DFT results

## uncovered (111) face of iridium, Cl atom (bonded to 3 Ir of the surface) of reacted GaCl3 (split into Cl2Ga (on Ir) and Cl (on Ir)), adsorbed at an areal density of 0.98/nm²
r2SCAN+rVV10 results
remark: other products may be lower
shortest bond length Cl-Ir (to the surface): 2.47 Å
longest bond length Cl-Ir (to the surface): 2.49 Å
height above the adsorbate-free surface's top heavy atom: 1.9 Å